Within DFT (r2SCAN), IrNiW (space group Imm2) is found to have an ε_2 at 0.5 eV excluding the intraband (Drude) term of 31, an ε_2 at 0.75 eV excluding the intraband (Drude) term of 37, an ε_2 at 1 eV excluding the intraband (Drude) term of 45, an ε_2 at 1.25 eV excluding the intraband (Drude) term of 37, an ε_2 at 1.5 eV excluding the intraband (Drude) term of 31 and an ε_2 at 2 eV excluding the intraband (Drude) term of 35. BiAg₄Sr (space group F4̄3m) was studied in DFT (r2SCAN), where its ε_2 at 3 eV excluding the intraband (Drude) term equals 13 and its ε_2 at 5 eV excluding the intraband (Drude) term equals 3.6. Within DFT (r2SCAN), Sn₂NiMg (space group Cmmm) is found to have an ε_2 at 3 eV excluding the intraband (Drude) term of 20 and an ε_2 at 5 eV excluding the intraband (Drude) term of 5.9. Cu₃La₄Sb₈ (space group I4̄2m) was studied in r2SCAN+rVV10, where its ε_2 at 3 eV excluding the intraband (Drude) term equals 15 and its ε_2 at 5 eV excluding the intraband (Drude) term equals 8.4. Sn₄Pd₃Ca₂ (space group Cmce) was studied in DFT (r2SCAN), where its ε_2 at 3 eV excluding the intraband (Drude) term equals 7.6 and its ε_2 at 5 eV excluding the intraband (Drude) term equals 6.9. Within DFT (r2SCAN), Au₄Ca₃ (space group R3̄) is found to have an ε_2 at 3 eV excluding the intraband (Drude) term of 6.0 and an ε_2 at 5 eV excluding the intraband (Drude) term of 4.8. Within DFT (r2SCAN), BiNi₂Te (space group P6̄m2) is found to have an ε_2 at 0.5 eV excluding the intraband (Drude) term of 107, an ε_2 at 0.75 eV excluding the intraband (Drude) term of 90, an ε_2 at 1 eV excluding the intraband (Drude) term of 43, an ε_2 at 1.25 eV excluding the intraband (Drude) term of 26, an ε_2 at 1.5 eV excluding the intraband (Drude) term of 23 and an ε_2 at 2 eV excluding the intraband (Drude) term of 14. NiInZrTe3 (space group P21/m) was studied in r2SCAN+rVV10, where its ε_2 at 3 eV excluding the intraband (Drude) term equals 12 and its ε_2 at 5 eV excluding the intraband (Drude) term equals 8.7. TiMgSc₂N (space group P4/mmm) was studied in DFT (r2SCAN), where its ε_2 at 0.5 eV excluding the intraband (Drude) term equals 16, its ε_2 at 0.75 eV excluding the intraband (Drude) term equals 22, its ε_2 at 1 eV excluding the intraband (Drude) term equals 20, its ε_2 at 1.25 eV excluding the intraband (Drude) term equals 20, its ε_2 at 1.5 eV excluding the intraband (Drude) term equals 18 and its ε_2 at 2 eV excluding the intraband (Drude) term equals 17. Within DFT (r2SCAN), SnZnSr (space group P6₃/mmc) is found to have an ε_2 at 0.5 eV excluding the intraband (Drude) term of 3.5, an ε_2 at 0.75 eV excluding the intraband (Drude) term of 0.18, an ε_2 at 1 eV excluding the intraband (Drude) term of 0.61, an ε_2 at 1.25 eV excluding the intraband (Drude) term of 32, an ε_2 at 1.5 eV excluding the intraband (Drude) term of 21 and an ε_2 at 2 eV excluding the intraband (Drude) term of 29. Within DFT (r2SCAN), Ir3CuGa4 (space group I4/mmm) is found to have an ε_2 at 0.5 eV excluding the intraband (Drude) term of 32, an ε_2 at 0.75 eV excluding the intraband (Drude) term of 38, an ε_2 at 1 eV excluding the intraband (Drude) term of 29, an ε_2 at 1.25 eV excluding the intraband (Drude) term of 28, an ε_2 at 1.5 eV excluding the intraband (Drude) term of 35 and an ε_2 at 2 eV excluding the intraband (Drude) term of 22. Y₈C₃Se₄S (space group R3̄m) was studied in DFT (r2SCAN), where its ε_2 at 3 eV excluding the intraband (Drude) term equals 3.8 and its ε_2 at 5 eV excluding the intraband (Drude) term equals 7.1. Tl₂BaSb (space group P4mm) was studied in r2SCAN+rVV10, where its ε_2 at 0.5 eV excluding the intraband (Drude) term equals 0.03, its ε_2 at 0.75 eV excluding the intraband (Drude) term equals 0.27, its ε_2 at 1 eV excluding the intraband (Drude) term equals 2.5, its ε_2 at 1.25 eV excluding the intraband (Drude) term equals 10, its ε_2 at 1.5 eV excluding the intraband (Drude) term equals 24 and its ε_2 at 2 eV excluding the intraband (Drude) term equals 20. Within DFT (r2SCAN), GaPt₂Sc₃ (space group P4/mmm) is found to have an ε_2 at 3 eV excluding the intraband (Drude) term of 7.2 and an ε_2 at 5 eV excluding the intraband (Drude) term of 14. Sc₈P₄Se₃ (space group C2/m) was studied in DFT (r2SCAN), where its ε_2 at 0.5 eV excluding the intraband (Drude) term equals 39, its ε_2 at 0.75 eV excluding the intraband (Drude) term equals 21, its ε_2 at 1 eV excluding the intraband (Drude) term equals 18, its ε_2 at 1.25 eV excluding the intraband (Drude) term equals 11, its ε_2 at 1.5 eV excluding the intraband (Drude) term equals 8.4 and its ε_2 at 2 eV excluding the intraband (Drude) term equals 6.6. Within DFT (r2SCAN), AgZr₃ (space group Pm3̄n) is found to have an ε_2 at 3 eV excluding the intraband (Drude) term of 8.8 and an ε_2 at 5 eV excluding the intraband (Drude) term of 7.8. Within DFT (r2SCAN), Sc₆Se₂S₃ (space group C2/m) is found to have an ε_2 at 3 eV excluding the intraband (Drude) term of 3.3 and an ε_2 at 5 eV excluding the intraband (Drude) term of 5.1. cubic double perovskite strontium chromium rhenium oxide was studied in r2SCAN+U, where its ε_2 at 3 eV excluding the intraband (Drude) term equals 5.9 and its ε_2 at 5 eV excluding the intraband (Drude) term equals 5.0. Within DFT (r2SCAN), Sc2Pd9Zn (space group P4/mmm) is found to have an ε_2 at 0.5 eV excluding the intraband (Drude) term of 78, an ε_2 at 0.75 eV excluding the intraband (Drude) term of 38, an ε_2 at 1 eV excluding the intraband (Drude) term of 20, an ε_2 at 1.25 eV excluding the intraband (Drude) term of 15, an ε_2 at 1.5 eV excluding the intraband (Drude) term of 15 and an ε_2 at 2 eV excluding the intraband (Drude) term of 21. Within DFT (r2SCAN), EuPaP2 (space group R-3m) is found to have an ε_2 at 0.5 eV excluding the intraband (Drude) term of 38, an ε_2 at 0.75 eV excluding the intraband (Drude) term of 20, an ε_2 at 1 eV excluding the intraband (Drude) term of 13, an ε_2 at 1.25 eV excluding the intraband (Drude) term of 8.6, an ε_2 at 1.5 eV excluding the intraband (Drude) term of 6.2 and an ε_2 at 2 eV excluding the intraband (Drude) term of 9.2. Hf2V3Mo (space group R-3m) was studied in DFT (r2SCAN), where its ε_2 at 0.5 eV excluding the intraband (Drude) term equals 93, its ε_2 at 0.75 eV excluding the intraband (Drude) term equals 58, its ε_2 at 1 eV excluding the intraband (Drude) term equals 45, its ε_2 at 1.25 eV excluding the intraband (Drude) term equals 37, its ε_2 at 1.5 eV excluding the intraband (Drude) term equals 33 and its ε_2 at 2 eV excluding the intraband (Drude) term equals 37. CaIrZn3 (space group Cmcm) was studied in DFT (r2SCAN), where its ε_2 at 0.5 eV excluding the intraband (Drude) term equals 94, its ε_2 at 0.75 eV excluding the intraband (Drude) term equals 58, its ε_2 at 1 eV excluding the intraband (Drude) term equals 39, its ε_2 at 1.25 eV excluding the intraband (Drude) term equals 24, its ε_2 at 1.5 eV excluding the intraband (Drude) term equals 16 and its ε_2 at 2 eV excluding the intraband (Drude) term equals 13. Within DFT (r2SCAN), Rh₂Mg₂Ca (space group P4/mbm) is found to have an ε_2 at 0.5 eV excluding the intraband (Drude) term of 52, an ε_2 at 0.75 eV excluding the intraband (Drude) term of 48, an ε_2 at 1 eV excluding the intraband (Drude) term of 39, an ε_2 at 1.25 eV excluding the intraband (Drude) term of 26, an ε_2 at 1.5 eV excluding the intraband (Drude) term of 17 and an ε_2 at 2 eV excluding the intraband (Drude) term of 12. Within DFT (r2SCAN), CuAu8Sn2 (space group Immm) is found to have an ε_2 at 0.5 eV excluding the intraband (Drude) term of 97, an ε_2 at 0.75 eV excluding the intraband (Drude) term of 68, an ε_2 at 1 eV excluding the intraband (Drude) term of 56, an ε_2 at 1.25 eV excluding the intraband (Drude) term of 38, an ε_2 at 1.5 eV excluding the intraband (Drude) term of 26 and an ε_2 at 2 eV excluding the intraband (Drude) term of 15. Within r2SCAN+rVV10, V2CTe2 (space group R-3m) is found to have an ε_2 at 0.5 eV excluding the intraband (Drude) term of 48, an ε_2 at 0.75 eV excluding the intraband (Drude) term of 36, an ε_2 at 1 eV excluding the intraband (Drude) term of 19, an ε_2 at 1.25 eV excluding the intraband (Drude) term of 16, an ε_2 at 1.5 eV excluding the intraband (Drude) term of 16 and an ε_2 at 2 eV excluding the intraband (Drude) term of 22. Within DFT (r2SCAN), Sr2Zn3In4Ga (space group P-4m2) is found to have an ε_2 at 3 eV excluding the intraband (Drude) term of 16 and an ε_2 at 5 eV excluding the intraband (Drude) term of 4.2. Within r2SCAN+rVV10, Y2PCl2 (space group P-3m1) is found to have an ε_2 at 0.5 eV excluding the intraband (Drude) term of 0.00, an ε_2 at 0.75 eV excluding the intraband (Drude) term of 0.00, an ε_2 at 1 eV excluding the intraband (Drude) term of 0.06, an ε_2 at 1.25 eV excluding the intraband (Drude) term of 0.08, an ε_2 at 1.5 eV excluding the intraband (Drude) term of 0.07 and an ε_2 at 2 eV excluding the intraband (Drude) term of 0.18. Within DFT (r2SCAN), Sc3Rh3Ge2As (space group P-62m) is found to have an ε_2 at 3 eV excluding the intraband (Drude) term of 18 and an ε_2 at 5 eV excluding the intraband (Drude) term of 8.4. Within DFT (r2SCAN), Cu₂RhSr₂ (space group Immm) is found to have an ε_2 at 3 eV excluding the intraband (Drude) term of 8.6 and an ε_2 at 5 eV excluding the intraband (Drude) term of 4.1. Within DFT (r2SCAN), Ti3Au2In3 (space group P-62m) is found to have an ε_2 at 3 eV excluding the intraband (Drude) term of 12 and an ε_2 at 5 eV excluding the intraband (Drude) term of 11. Within DFT (r2SCAN), Pt₂Pd₃Mg (space group P2₁/m) is found to have an ε_2 at 3 eV excluding the intraband (Drude) term of 11 and an ε_2 at 5 eV excluding the intraband (Drude) term of 5.0. Within DFT (r2SCAN), Rh2AuIn2 (space group P4/mbm) is found to have an ε_2 at 0.5 eV excluding the intraband (Drude) term of 57, an ε_2 at 0.75 eV excluding the intraband (Drude) term of 42, an ε_2 at 1 eV excluding the intraband (Drude) term of 29, an ε_2 at 1.25 eV excluding the intraband (Drude) term of 24, an ε_2 at 1.5 eV excluding the intraband (Drude) term of 23 and an ε_2 at 2 eV excluding the intraband (Drude) term of 15.